DFT results

Within DFT-r2SCAN, Pt5 Rh4 (I4/mmm) is found to have a volume of 14.7 Å3/atom.